We ran r2SCAN meta-GGA on an O atom (bonded to 1 In and 2 Ga; 3.01 Å from the defect) at an O vacancy holding one H (charge +1; as H on metal; the missing O was bonded to 2 In and 2 Zn; nearest metals Zn at 1.7 Å, Zn at 2.0 Å, In at 2.1 Å, In at 3.0 Å and In at 3.5 Å) in amorphous InGaZnO4 (cooled at 270 K/ps) (remark: not checked against measurements; a learned potential made the glass; without the cell's charged background, about 0.2 eV higher per unit of positive charge; with the core hole its sign may differ) and found that its initial-state O 1s binding-energy shift (relative to its element's mean in the defect-free film) is -0.14 eV and its initial-state O 1s binding-energy shift (relative to the same atom without the defect) is 0.09 eV.

When the reaction Ni(C2H4)(CO)2(g) + e⁻ → Ni(C2H4)(CO)(g) + CO⁺(g) + 2e⁻ is calculated with ωB97M-V//ωB97X-D3(BJ) (remark: not checked against measurements), the thermochemical threshold energy at 0 K is 15.70 eV.

We ran PBEsol ΔSCF on r2SCAN+rVV10 geometries on a Si atom (in C3H9Si; bonded to 3 C, and to O of the surface) of reacted SiMe3Cl (split into C3H9Si (on O) and Cl (on Hf)) on surface-hydroxylated m-HfO2(001) (7.6 OH_br/nm²) (adsorbed at an areal density of 0.95/nm²) (remark: its lab check passed, but had no case like this; other products may be lower) and found that its core-level Si 2p3/2 binding energy (from the vacuum level of the adsorbate-free surface, calibrated to one measured line) is 105.82 eV.

When the etch step (*O)SiF3 + FNO(g) → *ONO + SiF4(g) (FNO breaking the last Si-O back bond; once the site has reacted with 1 HF) on F/SiO2(0001) (α-quartz, F coverage 9.7 nm⁻²) (simulation cell of 1.44 nm²) is calculated with HSE06-D3(BJ)//r2SCAN+rVV10 with a ωB97M-V cluster correction (remark: not checked against measurements), the adsorption energy before reaction (negative if bound) is -0.14 eV, the reaction energy (from the separated reactants to the separated products) is -0.01 eV, the reaction energy (from the separated reactants to the adsorbed products, before desorption) is -0.23 eV and the desorption energy of the gaseous product is 0.22 eV.

When a 5-layer stack of H-MoTe2 in AbA BcB AbA BcB AbA stacking (sites labeled bottom to top, uppercase for anions and lowercase for cations) is calculated with r2SCAN+rVV10 (remark: not checked against measurements), the conduction band minimum relative to the vacuum above (at 0.60 of the way from Γ to K) is -3.957 eV, the share of the conduction band minimum on layer 1 from the bottom is 9 %, the share of the conduction band minimum on layer 2 from the bottom is 22 %, the share of the conduction band minimum on layer 3 from the bottom is 38 %, the share of the conduction band minimum on layer 4 from the bottom is 22 % and the share of the conduction band minimum on layer 5 from the bottom is 9 %.

When dissociative ionization of gas-phase CrO2Cl2 by electron impact to give CrOCl2⁺ + O + 2e⁻ is calculated with ωB97M-V//ωB97X-D3(BJ) (remark: not checked against measurements; unsure, as CCSD(T) disagrees; the double hybrid and the other functionals disagree), the thermochemical threshold energy at 0 K is 14.07 eV.

We ran optB88-vdW//r2SCAN+rVV10 on the reaction [C3H7O]* + Ru(EtCp)2 → EtCp* + [C3H7O]Ru(EtCp) (Ru(EtCp)2 = bis(ethylcyclopentadienyl)ruthenium) at a full inhibitor layer of isopropanol (bound by iPrOH → C3H7O* + ½ H2; 5.0 per nm²), less one molecule per cell, on clean (100)-oriented TiN surface (A = 1.78 nm² per cell) (remark: not checked against measurements; from a constrained structure, not a true saddle) and found that its transition-state energy (relative to the separated reactants) is 4.99 eV and its activation barrier (from the adsorbed state) is 5.97 eV.

When an adlayer of atomic O on Sc/Si-terminated ScSi(010) (axes c < a < b) (1.16 nm² cell) is calculated with harmonic free energies on r2SCAN+rVV10//rev-vdW-DF2 (remark: not checked against measurements; rough, and ignores reactions; a lower bound, as no denser layer was counted), the equilibrium coverage (200 °C, under 10 Pa of O2) is 16.3 per nm², the equilibrium coverage (300 °C, under 10 Pa of O2) is 16.3 per nm² and the equilibrium coverage (400 °C, under 10 Pa of O2) is 16.3 per nm².

We ran r2SCAN+rVV10 on the ligand transfer F* + SiCl4 → Cl* + SiFCl3, which hands Cl to a top Zn atom (originally bonded to 5 F) on ZnF2(110) (1.65 nm² cell) and found that its Cl-Zn distance at the transition state (a bond that the reaction forms) is 2.46 Å, its Si-F distance at the transition state (a bond that the reaction forms) is 2.07 Å, its Si-Cl distance at the transition state (a bond that the reaction breaks) is 2.17 Å and its lower bound on the transition state's imaginary frequency is 107 cm-1.

When a Zn atom (bonded to 4 O; 3.40 Å from the defect) (the lower in coupling of 2 such) at an O vacancy (charge 0; the missing O was bonded to 1 In and 3 Zn; nearest metals Zn at 1.6 Å, Zn at 1.8 Å, In at 1.9 Å, Zn at 3.1 Å and Zn at 3.2 Å) in In-Zn-O in the amorphous phase (In:Zn at. ratio 1:3) is calculated with HSE06 on r2SCAN geometries (remark: such values missed their lab check; a learned potential made the glass; it may ionize in a larger cell), the quadrupole coupling C_Q of ⁶⁷Zn is 16.9 MHz.

When interstitial O in amorphous In-Ga oxide (In:Ga = 2:1) (at a site where it rests at charge 0 as a peroxide ion, with O bonded to In at 2.18 Å, In at 2.23 Å, In at 2.26 Å, and O bonded to In at 2.17 Å, In at 2.43 Å, In at 2.56 Å) is calculated with HSE06 hybrid DFT (remark: a learned potential made the glass; not checked against measurements, and a related check on crystals missed; a single hole may be bound too weakly; one site in one model), the effective correlation energy U is -0.92 eV.

We ran harmonic transition-state theory on rev-vdW-DF2 on the transfer of one H atom from adsorbed C6H6 to the Ru(0001) surface to leave adsorbed cyclo[CCHCHCHCHCH] (remark: this method missed its lab check on barriers) and found that its log10 of the forward rate constant in s⁻¹ (200 °C) is 5.3, its log10 of the forward rate constant in s⁻¹ (300 °C) is 6.6, its log10 of the forward rate constant in s⁻¹ (400 °C) is 7.6, its log10 of the backward rate constant in s⁻¹ (300 °C, per site at unit coverages) is 8.4 and its log10 of the reaction probability per collision from the gas (300 °C) is 0.0.